Calculated properties

Calculations on Zn on Zr's site in amorphous Ru50Zr50 (mean over sites) with RPBE on r2SCAN geometries (remark: the same calculation in r2SCAN missed its lab check; a learned potential made the glass; only 1 site gave a value; sites were chosen for an easy hop of the host's atom) yield a Q − Q_self for the vacancy hop, with Zr as the self-diffusing atom (barrier difference less binding) of -0.07 eV. With DFT-r2SCAN, we obtain for Pd at an Zr site in a-Ru₅₀Zr₅₀ (averaged over sites) (remark: this method missed its lab check; a learned potential made the glass; some hops end in hardly any well; only 1 site gave a value; sites were chosen for an easy hop of the host's atom) a Q − Q_self for the vacancy hop, with Zr as the self-diffusing atom (barrier difference less binding) of 0.04 eV.